Computed values

compound & space group & functional & wavelength (dip in reflectance) [nm] & reflectance (dip in reflectance) [%] \\
\hline
HgZnF6 & P-1 & r2SCAN meta-GGA & 440 & 12 \\
Mg2NiGa2 & C2/m & r2SCAN meta-GGA & 490 & 53 \\
BaIr3Ge2 & P6/mmm, #191 & r2SCAN meta-GGA & 660 & 60 \\
Mn6FePt & P4/mmm, #123 & r2SCAN meta-GGA & 480 & 51 \\
Y3RuIn3Sn2 & P-62m, #189 & r2SCAN meta-GGA & 570 & 46 \\
Hf3Al3N & Fd-3m & r2SCAN meta-GGA & 610 & 45 \\
Sc2Rh4GaGe & P4/mmm, #123 & r2SCAN meta-GGA & 470 & 38 \\
Sc2ZrRh3Si3 & Amm2 & r2SCAN meta-GGA & 500 & 46 \\